At the DFT-r2SCAN level, a lanthanum-on-barium substitution in tetragonal BaCuN (P42/mmc) (site fraction 1/8) shows a lattice constant a of 3.769 Å, a lattice constant c of 8.105 Å, a mean distance from the doped site to its 4 nearest neighbours of 2.526 Å and a change in volume per atom of -1.529 %. According to DFT-PBEsol, a cobalt-on-ruthenium substitution in tetragonal V3Mo2Ru (P4/mmm) (site fraction 1/4) has a lattice constant a of 3.009 Å, a lattice constant c of 9.031 Å, a mean distance from the doped site to its 8 nearest neighbours of 2.591 Å and a change in volume per atom of -0.695 %. According to DFT-r2SCAN, an arsenic-on-phosphorus substitution (site 2 of 4) in triclinic In5AlP4Sb2 (P1) (site fraction 1/8) has a lattice constant a of 4.295 Å, a lattice constant b of 7.430 Å, a lattice constant c of 11.36 Å, a mean distance from the doped site to its 4 nearest neighbours of 2.617 Å and a change in volume per atom of 0.851 %. At the DFT-HSE06 level, Te substituting for S (site 1 of 3) in Cu2ZnSiS4 (Pmn21) (1 in 16) shows a lattice constant a of 7.396 Å, a lattice constant b of 6.558 Å, a lattice constant c of 6.201 Å, a mean distance from the doped site to its 4 nearest neighbours of 2.532 Å and a change in volume per atom of 2.593 %. According to DFT-r2SCAN, orthorhombic Sc3VO7 (C2221) has a lattice constant a of 7.124 Å, a lattice constant b of 9.779 Å and a lattice constant c of 6.895 Å. At the DFT-r2SCAN level, HfTaNb (P3m1) shows a lattice constant a of 4.746 Å, a lattice constant c of 2.968 Å, a density of 12.97 g/cm³, a mean distance to the nearest neighbour of 2.865 Å and a shortest distance between two atoms of 2.830 Å. According to DFT-r2SCAN, an aluminum-on-indium substitution (site 2 of 4) in monoclinic In4NAs3 (P21) (site fraction 1/16) has a lattice constant a of 7.098 Å, a lattice constant b of 7.055 Å, a lattice constant c of 7.157 Å, a mean distance from the doped site to its 2 nearest neighbours of 1.973 Å and a change in volume per atom of -1.430 %. According to DFT-r2SCAN, tetragonal Hf2ZrNbN4 (I-4m2) has a lattice constant a of 4.515 Å, a lattice constant c of 9.030 Å, a density of 10.77 g/cm³, a mean distance to the nearest neighbour of 2.229 Å and a shortest distance between two atoms of 2.211 Å.